Calculated properties

Q: What does r2SCAN+rVV10 give for an initially bare amorphous Al2O3 slab with 0.9 O/nm² removed and 2 Br added in place of each (1.11 nm² cell) (remark: a rebuilt layer, which a real surface needn't reach; one patch of a glass that a learned potential made)?
A: The number of severed backbonds in the slab cell is 1.

Task: estimate the LAK on r2SCAN geometries result for AlP (F-43m) with Se on 3.12% of the P sites (7.6×10²⁰ cm⁻³) (periodic array of neutral dopants, at the undoped r2SCAN lattice, no spin-orbit coupling) (remark: not checked against measurements).
Answer: penetration of the Fermi level into the conduction band 0.305 eV

Q: What does DFT-PBEsol give for antipolar Pbca-ZrO2 with 3.12% of the host cations replaced by calcium and 3.12% by tungsten (stress-free, one quasi-random Zr30CaWO64 cell) (remark: not checked against measurements)?
A: The E − E_Pca2_1 is -12.2 meV per formula unit.

Q: What does optB86b-vdW on r2SCAN geometries give for the point defect Os_Ta in Ta2C (#164) (remark: not checked against measurements)?
A: The Os impurity formation energy, referenced to bulk Os and bulk Ta is 1.74 eV.

Q: What does TASK give for a Ga dangling bond (backed by three N) near the interface of Si3N4 on GaN(1-100) (0.6 Å into the GaN from interface 1) (remark: one site in one model; one charge is only metastable; the same calculation in HSE06 failed its lab check on Si and SiC)?
A: The 0/-1 CTL relative to the GaN VBM is 3.34 eV.

Q: What does r2SCAN+rVV10 give for a bilayer of WSiGeN4 (N-Ge-N-W-N-Si-N from the bottom) on WSi2N4 in AbBcBbA AbBcBbA stacking (sites lettered from the bottom, anions in capitals, strained to a common lattice) (remark: not checked against measurements)?
A: The energy difference from the AbBcBbA BcCaCcB stacking is 70.88 meV per unit cell, the interlayer gap Δz between the interfacial atomic planes is 3.450 angstrom and the electrostatic potential jump from the vacuum below to the vacuum above is 543.6 mV.

Q: What does ωB97M-V//r2SCAN+rVV10 give for the reaction Sn* + 4 F* + 2 HNMe2(g) → Sn vacancy + SnF2(NMe2)2(g) + 2 HF(g) at a top Sn atom (originally bonded to 5 O and 1 F) on fluorinated rutile SnO2(110) (9.3 F/nm²) (1.29 nm² cell) (remark: r2SCAN+rVV10 missed its lab check on which materials etch; sensitive to the slab's thickness)?
A: The net reaction energy per atom removed is 6.72 eV.

Task: estimate the r2SCAN-D4/SMD//B3LYP-D4 result for the aqueous oxidation of the Ge-Si bond of GeH(SiH3)2-SiH3 (a cluster model of SiGe) by H2O2 with NH3 (3 further explicit waters, etchant at 1 mol/L, its parts already together, multistep oxidation) (remark: this method missed its lab check; the change with temperature is unreliable; ωB97M-V's barriers for Ge and SiGe are far above those from measured etch rates).
Answer: lg(k/s⁻¹) per bond from Eyring theory at 80 °C and c(preassociated etchant) = 1 mol/L 2.9